Calculated properties

three-reactant thermal ALD of iridium on the Ir(111) facet, with an Ir(CH2CHCH2)(CO)3 dose, then an O2 dose, then a H2 dose, doses: 10 Pa for 2 s then 100 Pa for 10 s then 100 Pa for 10 s, with 5 s purges by a mean-field microkinetic model on rev-vdW-DF2 (worse than guessing on published processes) (remark: this model missed its lab check; the model has no sink for the precursor's carbon, so any that stays limits growth; the precursor may go on decomposing, so the real window may end far lower; the film may be impure; the window has gaps) → lowest temperature of the ALD window (scanned from 50 to 400 °C) 75 °C